Simulation summary

bare monoclinic HfO2(-111), surface Hf atom (bonded to 6 O, and to F of the adsorbate; 1.6 Å below the adsorbate-free surface's top heavy atom; one of 3 alike) beside the adsorbed product of the step WF5* → WF4* + F* (earlier: WF6 dissociates at its bond to F), coverage 0.76 per nm² by r2SCAN on r2SCAN+rVV10 geometries (remark: the product may have lower forms) -> ground-state Bader charge of Hf 2.67 e, Bader charge of Hf with the core hole (hole charge included) 2.82 e
monoclinic HfO2(001) between TiN(111) electrodes, Hf atom (bonded to 6 O at 2.05 to 2.23 Å and 1 N at 2.17 Å; bonded to the added N; 2.7 Å into the monoclinic HfO2(001) from the electrode's outer plane) at interstitial N (1.4 Å outside the electrode's outer plane) in a stack by DFT (r2SCAN) (remark: one small model of the interface) -> ground-state Bader charge of Hf 2.58 e, on-site electron population difference, core-hole state minus ground state, in bands within ~1 eV of EF 0.71